formula  symmetry  case  theory  result
Li2TaO3  C2/m, No. 12  -  DFT-HSE06  a 5.234 Å; length of lattice vector b 8.765 Å; c 5.263 Å; volumetric mass density 7.040 g/cm³; average nearest-neighbor distance ⟨d_NN⟩ 2.009 Å; angle β between the conventional lattice vectors a and c 108.4 °
Zr4ZnGaC2  P-6m2  Ta substituting for Zr (site 1 of 2), 1 in 16  DFT-r2SCAN  density of states within about 0.4 eV of the Fermi energy 0.498 states/eV per atom
CuGa4Al  I4/mcm  In substituting for Al, 1 in 4  BEEF-vdW  density of states within about 0.4 eV of the Fermi energy 0.319 states/eV per atom
Sr2NiO3Cl  -  (100) film, about 8 Å thick  HSE12  magnetic moment per atom 0.14 μ_B/atom
Y2CSe  P6_3/mmc, No. 194  neutral Y vacancy, 32-atom simulation cell, with respect to the elemental phases  DFT-PBEsol  E_form 6.85 eV
Ti2TaMoC3  P-1, No. 2  -  DFT-PBEsol  density of states within about 0.4 eV of the Fermi energy 0.427 states/eV per atom; alloy formation enthalpy from the C2/m parent compounds Ti2Ta2C3 and Ti2Mo2C3 6.614 meV/atom
YIrO4  P2_1/c, No. 14  -  DFT-r2SCAN  density of states within about 0.4 eV of the Fermi energy 0.577 states/eV per atom
PtNi5  P4/mmm, No. 123  (110) slab, 5.5-Å-thick slab  DFT-r2SCAN  electron work function 5.11 eV